Calculated properties

Formula, Symmetry, System, observed, Functional, Remark, Result
SrTi2B2O7, R32, -, -, MACE-MPA-0+D3(BJ) (machine-learned potential), -, formation energy -2.8 eV per atom
ZrWN2 (zirconium tungsten nitride), P-6m2, external pressure of 7.5 GPa, -, PBEsol, -, mean atomic volume 11 Å3/atom
FeCoMnNi intermetallic, P4mm, -, "FeCoMnNi (fcc, Fm-3m): saturation moment per atom = 0.19 μB (as-cast, not at 0 K)", LDA, -, net magnetization 2.1 μB per atom
PbGeC2, P-4m2, -1% strain applied along the [110] axis, -, PET-OMat-S (machine-learned potential), -, total energy per atom referenced to zero strain 0.696 meV per atom; applied uniaxial stress (σ > 0 for tension) -1.490 GPa
Li2GeS3, Cc, -, -, SCAN, doubtful, directionally averaged hole effective mass (harmonic mean) 0.858 m₀
CrPS3, C2/m, -, -, rVV10, -, "near-Fermi-level density of states (DOS, window half-width ≈ 0.2 eV) 0.388 states/eV per atom; spin polarisation near the Fermi level -16.83 %; maximum local spin moment 2.531 μ_B"
Sr2Zr2P3Cl3, Amm2, external pressure of 1 GPa, -, PBE, -, longest P–neighbour distance in the first coordination sphere 2.561 Å; dilatation ΔV/V -3.540 %
Cs2MgAsI, Ima2, -, -, LDA, -, CBM effective mass 0.21 m₀
CoNi2Fe intermetallic, I-4m2, -, -, EAM (force field), -, mean atomic volume 11 Å3/atom
ZnSnN2 (zinc tin nitride), P-6m2, -, -, RPBE+D3, -, calculated E_gap 0.0 eV
In2GaAlP4, Cm, -, -, PBE, -, ρ 3.977 g/cm^3; mean distance to the closest neighbouring atom 2.433 Å; unit cell dimension a 14.99 Å; b-axis length 4.041 Å; cell length c 7.005 Å; β angle of the conventional unit cell 117.6 °
AgPd2AuGe2 (silver palladium gold germanide), P3m1, using the AgPd2AuSn2 cell parameters, -, LDA, -, "near-Fermi-level density of states (DOS, window half-width ≈ 0.2 eV) 0.470 states/eV per atom"